- orthorhombic nickel silicide (NiSi) [Pnma, No. 62], point defect Ca_Ni, rich limits from the elemental reference phases or the onset of spontaneous vacancy formation, neglecting secondary compound phases: DFT (r2SCAN) (remark: not checked against measurements) Ca impurity formation energy in the Ni-rich limit, referenced to bulk Ca 4.30 eV, Ca impurity formation energy in the Si-rich limit, referenced to bulk Ca 3.35 eV
- monoclinic indium gallium zinc oxide (InGaZnO₄) [P2/m, No. 10], Mg_Zn–N_O center, ordered cation arrangement, at the O site with 2 Ga and 2 Zn nearest neighbours, mean distance 2.03 Å, net magnetization 1 μB in charge state +2 and 0 μB in charge state +1, metastable structure in charge state +2: DD-r²SCAN (remark: one charge is never the lowest (negative U); the pair isn't bound at some charges; such values missed their lab check) E_em for electron capture at q = +2 (vertical, if radiative) 0.81 eV, vertical photoionisation energy for electron release from charge state +1 3.93 eV, vertical photoluminescence energy for hole capture at charge +1 0.15 eV, vertical photoionisation energy for hole release from charge state +2 3.27 eV
- V_Ga close to the interface of Al₂O₃ on the Ga-terminated (001) face of GaAs, d = 6.1 Å from interface 1 on the GaAs side, upper GaAs (001) face with cation termination contacting Al₂O₃, 4×As coordination: hybrid DFT (HSE06) (remark: one site in one model; a metastable level; not converged with the cell's size; a broken-symmetry spin state; this method missed its lab check) E(-1/-2) − E_V, with E_V of GaAs 0.26 eV, (-1/-2) charge transition level below the CBM of GaAs 0.99 eV, trap energy E_T − E_V for the -1/-2 transition, with respect to the a-Al₂O₃ valence band 2.99 eV, E_c − E(-1/-2), amorphous Al₂O₃ 2.45 eV
- amorphous indium gallium oxide with an atomic In:Ga ratio of 1:2, O atom (bonded to 3 In and 1 Ga; 2.69 Å from the defect) at an O vacancy holding two H (charge 0; as two H on metals; the missing O was bonded to 1 In and 2 Ga; nearest metals Ga at 2.0 Å, Ga at 2.2 Å, In at 2.3 Å, Ga at 2.8 Å and Ga at 3.5 Å): HSE06 on r²SCAN geometries (remark: such values missed their lab check; a learned potential made the glass) ¹⁷O NMR quadrupolar coupling parameter C_Q 2.28 MHz
- one Br atom on free-standing monolayer 1H-MoS2 with one S vacancy in the upper face, where it lands from below: rev-vdW-DF2 on r²SCAN+rVV10 geometries net spin magnetisation 1 Bohr magnetons
- amorphous indium zinc oxide with an atomic In:Zn ratio of 1:5, Zn atom (bonded to 4 O; to 5 O without the defect; 2.37 Å from the defect) at an O vacancy (charge +2; the missing O was bonded to 1 In and 3 Zn; nearest metals Zn at 2.4 Å, Zn at 2.5 Å, Zn at 2.7 Å, Zn at 3.1 Å and In at 3.1 Å): DFT (r2SCAN) (remark: not checked against measurements; a learned potential made the glass; includes a lasting rearrangement of the glass; without the cell's charged background, about 0.2 eV higher per unit of positive charge; with the core hole its sign may differ) initial-state contribution to the Zn 1s binding energy shift from the average over Zn atoms in the defect-free film 0.34 eV, Zn 1s binding energy shift without final-state effects, relative to the same atom in the absence of the defect 0.38 eV
- β-Si₃N₄ [P6₃/m, No. 176], C_Si–Ti_Si center, net spin moment: 0 μB for charge 0, 1 μB for charge -1, metastable defect configuration for charge -1: HISS (remark: such barriers missed their lab check, and real ones can be far lower) E_b,n (classical, CC diagram, q = 0 before capture) 1.45 eV, E_b (Marcus), electron capture, q = 0 1.30 eV, Marcus barrier for hole capture in charge state -1 2.37 eV
- vacuum-separated Hf₀.₅Zr₀.₅O₂ (111) slab containing 6 cation layers and constructed from the monoclinic structure (space group P21/c), alternating Hf/Zr cation planes, unpassivated, 2 Y_Hf + 1 V_O per 49 Å² surface cell, dopants in the top cation layer: r²SCAN+rVV10 (remark: not checked against measurements) energy to dissolve bixbyite Y₂O₃ in the host and precipitate monoclinic HfO₂ -0.328 eV per Y, dopant-induced shift in the vacuum-level step ΔE_vac (dopant side minus far side) -0.33 eV
- c-BN, point defect Fe_B, q = -1, S = 4/2, without phonon–carrier scattering, n_def = 1×10²⁰ cm⁻³: r²SCAN + T-matrix and Boltzmann transport (remark: this method missed its lab check on dopants that give free carriers; leaves out scattering by the defect's spin or reorientation) average phonon-defect scattering rate at 3 THz due to the mass difference only 0.34 ns⁻¹, average phonon-defect scattering rate at 4 THz due to the mass difference only 1.3 ns⁻¹, average phonon-defect scattering rate at 6 THz due to the mass difference only 12 ns⁻¹, average phonon-defect scattering rate at 8 THz due to the mass difference only 120 ns⁻¹, average phonon-defect scattering rate at 12 THz due to the mass difference only 160 ns⁻¹, average phonon-defect scattering rate at 16 THz due to the mass difference only 69 ns⁻¹
- reaction Al(N(CH3)2)3I* → Al(N(CH3)2)2I* + N(CH3)2* on Al/Cu-terminated η2-CuAl(001) (axes b < c < a): rev-vdW-DF2 (remark: this method puts whole depositions too far uphill) reaction energy with each species adsorbed separately -0.32 eV
- hydrogen interstitial defect in a-In-Zn-O, In/Zn = 1/2, N = 156 atoms, sample 4, E_F − E_CBM = 0, with respect to ½H₂: HISS (remark: a learned potential made the glass; not checked against measurements; includes a lasting rearrangement of the glass) minimum formation energy across sites in the -1 charge state (O–H configuration with two electrons trapped nearby) 0.12 eV
- amorphous silicon oxycarbide with 9% C and no H (modelled as Si42C10O64), reaction Si-O + CH3OH → Si-OCH3 + H-O of one molecule with one Si-O bond, at one 1.67 Å bond picked for a low transition state, with the attacked Si bonded to 4 O, and the leaving O to 2 Si at an angle of 133° to the bond, in the product: r²SCAN+rVV10 (remark: the glass is a bond-switching model) separation between the Si under attack and the departing O 3.21 Å, interatomic distance from the attacked Si center to the O of the reacting molecule 1.62 Å, distance between the O of the molecule and the transferred H 1.71 Å, O(leaving)–H(transferred) distance 0.98 Å
- H_i in the interfacial region of SiO₂ on Si(110), bonded to 1 Si (charge +1) or 1 Si (charge -1), 0.3 Å into Si from interface 1: hybrid DFT (HSE06) (remark: one site in one model; a metastable level; its rebonding leaves an atom further out short of a bond; this method missed its lab check) thermodynamic charge-state transition energy (0/-1) from the top of the silicon valence band 0.58 eV, energy from the 0/-1 defect level up to the conduction band minimum of silicon 0.55 eV, trap energy E_T − E_V for the 0/-1 transition, with respect to the a-SiO₂ valence band 4.11 eV, E_c − E(0/-1), amorphous SiO₂ 3.36 eV
- fluorosilicate glass (SiOF) with 7% F (modelled as Si36F8O68), reaction Si-O + HBr → Si-Br + H-O of one molecule with one Si-O bond, at one 1.62 Å bond picked as typical, with the attacked Si bonded to 4 O, and the leaving O to 2 Si at an angle of 142° to the bond, in the product: r²SCAN+rVV10 (remark: the glass is a bond-switching model) Bader charge on the attacked Si atom 3.14 e, partial charge (Bader) on the leaving O -1.47 e, net atomic charge of the molecule's Br from Bader analysis -0.66 e, Bader charge of the transferred hydrogen 0.66 e
- bulk ZnSe (F-43m) in which 1.56% of the selenium sites are occupied by phosphorus (impurity density 3.4×10²⁰ cm⁻³), periodic dopants in charge state q = 0, undoped lattice parameters from r2SCAN, w/o SOC: LAK on r²SCAN geometries (remark: not checked against measurements) energy of the lowest VBM-derived level in the doped crystal relative to the undoped VBM -0.226 eV, spectral weight in the lowest-energy level arising from valence band edge splitting 18 %, ΔE on doping of the 2nd-lowest split VBM level 0.099 eV, second-lowest-sublevel spectral weight of the split valence band edge E_v 81 %
- tetragonal P4mm PbTiO₃(001) slab between two Co-terminated CoAl(001) contacts held at the same potential, thickness 16 cation planes, TiO₂ at the lower interface and PbO at the upper, CsCl-type CoAl electrodes at the film's in-plane lattice constant, abrupt interfaces, one domain, P↑ pointing at the top interface: RPBE on r²SCAN+rVV10 geometries (remark: the same calculation in HSE06 missed its lab check; carriers spilled into the film in r2SCAN+rVV10, so barriers and fields reflect a pinned band edge, not the interface) electron injection barrier at the electrode from which the polarization points away 0.71 eV, n-type SBH (polarization into the interface) -0.21 eV, depth of the valence-band maximum below the electrode Fermi level (P away from the interface) 1.02 eV, hole SBH at the interface on the head side of the polarization vector 1.94 eV
- parallel-stacked bilayer CdBr₂ (AbC AbC), registry given bottom first, anions in caps: rev-vdW-DF2 (remark: not checked against measurements) calculated band gap 2.91 eV
- wurtzite GaN [P63mc], Li on Ga's site next to Sn on Ga's site, in its lowest form at each charge: hybrid DFT (HSE06) (remark: not checked against measurements) defect level E(0/-1) − E_v, hydrostatic strain with ΔV/V₀ = -1.5% 0.838 eV, defect level E(0/-1) − E_v, hydrostatic strain with ΔV/V₀ = +1.5% 0.878 eV, ε(0/-1) − E_VBM at -2% biaxial (001) strain 0.799 eV, ε(0/-1) − E_VBM at +2% biaxial (001) strain 0.795 eV, CTL (0/-1) from the valence band edge at -1% strain, [100] uniaxial loading, most favourable orientation 0.820 eV, CTL (0/-1) from the valence band edge at +1% strain, [100] uniaxial loading, most favourable orientation 0.849 eV
- a bilayer of ZrSSe (Se-Zr-S from the bottom) on GaSe sliding from AbbA BcA to AbbA CaB stacking, sites lettered from the bottom, anions in capitals, strained to a common lattice: DFT-LDA (remark: not checked against measurements) lattice const. 3.683 Å, change in electrostatic potential difference across the slab (vacuum above minus vacuum below) 160.7 mV, switchable 2D polarization (half the absolute change in out-of-plane dipole moment per unit area) 0.711 pC/m, barrier to slide out of AbbA BcA stacking 26.86 meV per unit cell, sliding barrier per area (out of AbbA BcA stacking) 2.286 meV/Å², sliding barrier relative to AbbA CaB stacking 5.68 meV per unit cell
- AlBr₂(ads) → AlBr(ads) + Br(ads) on the Mo(110) surface: optB88-vdW//rev-vdW-DF2 (remark: this method puts whole depositions too far uphill) reaction energy with each species adsorbed separately -0.77 eV
- single W adatom on the Al(111) surface alloy with 25 at.% Si in the outermost layer: r²SCAN+rVV10 (remark: this method missed its lab check on metal adatoms; the added element's arrangement is assumed; one such structure, met by chance) E_ad from the free atom, after surface incorporation or rearrangement -7.776 eV
- rutile GeO2 [P42/mnm], Cr on Ge's site, in its lowest form at each charge: DD-r²SCAN (remark: the supercell may bias an open shell's anisotropy; not checked against measurements) change in formation energy per unit tensile biaxial strain in the (001) plane for charge state +1 with the Fermi level at the valence band maximum 6 meV/%, ∂E_form/∂ε for [100] uniaxial loading with free lateral relaxation, tensile strain positive, charge +1, Fermi energy at the VBM 1 meV/%
- amorphous gallium zinc oxide with an atomic Ga:Zn ratio of 2:1, O atom (bonded to 2 Ga and 1 Zn; 3.90 Å from the defect) at an O vacancy (charge +2; the missing O was bonded to 3 Ga; nearest metals Ga at 2.0 Å, Ga at 2.5 Å, Ga at 3.1 Å, Ga at 3.5 Å and Ga at 3.5 Å): DFT (r2SCAN) (remark: not checked against measurements; a learned potential made the glass; without the cell's charged background, about 0.2 eV higher per unit of positive charge; with the core hole its sign may differ) initial-state contribution to the O 1s binding energy shift from the average over O atoms in the defect-free film -0.29 eV, O 1s binding energy shift without final-state effects, relative to the same atom in the absence of the defect -0.08 eV
- monoclinic ZrO₂, Ge_Zr–Ti_Zr center, energetically preferred configuration in each charge state: hybrid DFT (HSE06) (remark: the pair may not be bound; the supercell may bias an open shell's anisotropy; not checked against measurements) change in formation energy per unit tensile biaxial strain in the (001) plane for charge state -3 with the Fermi level at the valence band maximum -196 meV/%, ∂E_form/∂ε for [100] uniaxial loading with free lateral relaxation, tensile strain positive, charge -3, Fermi energy at the VBM -159 meV/%